First-principles data

With optB86b-vdW, we obtain for 2L CdI$_2$ with antiparallel AbC-AcB stacking order (bottom-up stacking notation, uppercase anions) (remark: not checked against measurements; sensitive to the choice of valence shells) an interlayer distance between facing atomic planes of 3.416 Å.
Calculations on a bilayer of H-MoSeTe (Se-Mo-Te from the bottom) on H-MoSeTe (Te-Mo-Se from the bottom) in AbA BcB stacking (bottom-up stacking notation, uppercase anions) with optB86b-vdW (remark: not checked against measurements; sensitive to the choice of valence shells) yield an interlayer distance between facing atomic planes of 3.077 Å.
With DFT-LDA, we obtain for a PtSSe/ZrS$_2$ van der Waals bilayer in AbC AbC stacking, upper PtSSe layer with Se facing ZrS$_2$, S facing vacuum and Pt in between (anion positions in capital letters, lowest plane first, strained to remove the lattice mismatch) (remark: not checked against measurements) an interlayer distance between facing atomic planes of 2.713 Å, an electrostatic potential difference (vacuum above minus vacuum below) of -591.5 mV, an interlayer shear mode frequency in the rigid-layer approximation of 24.7 cm-1 and a rigid-layer LBM frequency of 39.0 cm-1.
With DFT-LDA, we obtain for a bilayer of H-MoSTe (Te-Mo-S from the bottom) on H-MoSTe (S-Mo-Te from the bottom) in AbA BaB stacking (sites lettered from the bottom, anions in capitals) (remark: not checked against measurements) an interlayer distance between facing atomic planes of 3.376 Å, an interlayer shear mode frequency in the rigid-layer approximation of 24.3 cm-1 and a rigid-layer LBM frequency of 31.2 cm-1.
Calculations on ZrSSe (Se/Zr/S, bottom to top) atop monolayer ZrS$_2$, AbC AcB stacking (anion positions in capital letters, lowest plane first, strained to remove the lattice mismatch) with rev-vdW-DF2 (remark: not checked against measurements; sensitive to the choice of valence shells) yield an interlayer distance between facing atomic planes of 3.033 Å.
With DFT-LDA, we obtain for 2L MoSSe (SMoSe–SeMoS, AbA BcB stacking) (in-plane lattice strained +4% along both axes, site letters run upward, cations lowercase and anions uppercase) (remark: not checked against measurements) an interlayer distance between facing atomic planes of 3.003 Å, an electrostatic potential difference (vacuum above minus vacuum below) of -71.8 mV, an interlayer shear mode frequency in the rigid-layer approximation of 22.8 cm-1, a rigid-layer LBM frequency of 34.3 cm-1, an energy splitting of the two highest occupied bands at K of 86 meV and a V$_{top}$ − V$_{bottom}$ (mean electrostatic potential at each layer's atoms) of -68.9 mV.
With optB86b-vdW, we obtain for SnSSe (Se/Sn/S, bottom to top) atop monolayer SnS$_2$, AbC AcB stacking (anion positions in capital letters, lowest plane first, strained to remove the lattice mismatch) (remark: not checked against measurements; sensitive to the choice of valence shells) an interlayer distance between facing atomic planes of 2.959 Å.
With optB86b-vdW, we obtain for a bilayer of SnSSe (S-Sn-Se from the bottom) on SnSSe (Se-Sn-S from the bottom) in AcB CaB stacking (sites lettered from the bottom, anions in capitals) (remark: not checked against measurements; sensitive to the choice of valence shells) an interlayer distance between facing atomic planes of 2.869 Å.
Calculations on a parallel bilayer of H-WTe2 on ZrS2 in AbC AbA stacking (anion positions in capital letters, lowest plane first, strained to remove the lattice mismatch) with DFT-LDA (remark: not checked against measurements; rough, as the gap is nearly or fully closed) yield an interlayer distance between facing atomic planes of 2.926 Å, an electrostatic potential difference (vacuum above minus vacuum below) of 665.5 mV, an interlayer shear mode frequency in the rigid-layer approximation of 22.6 cm-1 and a rigid-layer LBM frequency of 37.4 cm-1.
With optB86b-vdW, we obtain for a bilayer of WSSe (Se-W-S from the bottom) on WSSe (S-W-Se from the bottom) in AbA BcB stacking (under a vertical pressure of 2 GPa, sites lettered from the bottom, anions in capitals) (remark: not checked against measurements; sensitive to the choice of valence shells) an interlayer distance between facing atomic planes of 3.035 Å.
Calculations on an R-type MoGe$_2$N$_4$ bilayer with AbBcBbA BcCaCcB stacking (bottom-up stacking notation, uppercase anions) with r²SCAN+rVV10 yield an interlayer distance between facing atomic planes of 2.840 Å, an interlayer shear mode frequency in the rigid-layer approximation of 18.0 cm-1 and a rigid-layer LBM frequency of 30.0 cm-1.
With optB86b-vdW, we obtain for a parallel bilayer of CdI$_2$-type CaBr$_2$ in AbC AbC stacking (bottom-up stacking notation, uppercase anions) (remark: not checked against measurements; sensitive to the choice of valence shells) an interlayer distance between facing atomic planes of 3.138 Å.
With optB86b-vdW, we obtain for a bilayer of GaSe-type GaInSe2 (Se-Ga-In-Se from the bottom) on GaSe-type GaInSe2 (Se-In-Ga-Se from the bottom) in AbbA BaaB stacking (bottom-up stacking notation, uppercase anions) (remark: not checked against measurements; sensitive to the choice of valence shells) an interlayer distance between facing atomic planes of 3.191 Å.